We ran LDA on ordered Si0.5Ge2.5N4 (space group Pm) and found that its hole effective mass (harmonic mean over directions) is 1.327 m_0.
When a sheet of IMgPZn (uniaxially strained in-plane by +2%, normal to a shortest lattice vector) is calculated with LDA (remark: without LO-TO splitting), the highest optical phonon frequency at Γ is 436 cm⁻¹.
We ran PBEsol on CGePb2 (space group P-4m2) and found that its density is 8.499 g/cm3, its mean nearest-neighbor separation is 2.474 angstrom, its unit-cell edge length a is 4.044 angstrom, its unit cell dimension c is 11.93 angstrom and its first-shell ⟨d⟩ at the Pb site is 2.462 angstrom.
When titanium orthosilicate (TiSiO4) (space group Cmmm) is calculated with LDA, the volume is 8.9 A^3/atom.
When B2 CuZr (uniaxially strained by -1% along [110]) is calculated with r2SCAN, the density is 7.464 g/cm3, the mean nearest-neighbor separation is 2.812 angstrom, the shortest Zr–neighbor distance in the first coordination shell is 2.812 angstrom, the largest Zr–ligand distance in the first coordination shell is 2.824 angstrom and the mean transverse strain ε_trans is 0.432 %. When unstrained CuZr (amorphous, metallic glass) is measured, the density is 7.33 g/cm³.
When scandium monotelluride (ScTe) (space group Fm-3m) is calculated with PBEsol, the density is 5.887 g/cm3, the mean nearest-neighbor separation is 2.898 angstrom, the unit-cell edge length a is 5.796 angstrom and the average Te-site bond length (6 nearest neighbors) is 2.898 angstrom. Experiment gives ScTe (hexagonal, P63/mmc) a density of 5.65 g/cm³ (298 K).
When In5P3As2 (space group I-4m2) is calculated with PBEsol, the heat of formation is -0.19 eV atom⁻¹.
When CoCuNi (space group P3m1) (uniaxial ε_[1-100] = -3%, ε_⊥ = 0) is calculated with PBEsol, the calculated bandgap is 0.00 eV.